1. TiO2 (#33): AM05 (remark: without LO-TO splitting) top optical phonon 1000 cm-1; vs measured: TiO2 (rutile, P42/mnm): highest zone-centre phonon = 826 cm⁻¹ (Raman-active B2g mode)
2. Zr2Co2Au (Immm): PET-OMat-S (machine-learned potential) (remark: without LO-TO splitting) top optical phonon 270 cm-1